Simulation summary

MgCdSSe (R3m) by DD-r2SCANH => theoretical direct band gap 2.888 eV
Mg2SnZnO4 (P2/m) by M06-SX => theoretical direct band gap 2.458 eV
InSbTe3 (Cmc21) by PBEsol0 => theoretical direct band gap 1.685 eV
KCl3 (R-3m) by GW (G0W0 from PBE) => theoretical direct band gap 6.080 eV